First-principles data

Task: estimate the RPBE-D3//r2SCAN+rVV10 result for PH3 adsorbed on fluorinated bixbyite In2O3(111) with 10.1 F per nm² (adsorbed as the whole molecule, 0.56 per square nanometre) (remark: not checked against measurements; electrons probably enter the slab's conduction band, so it's sensitive to the cell and method; a lower structure may have been missed; one of several forms of this termination).
Answer: E_ads (negative for stable adsorption) -0.61 eV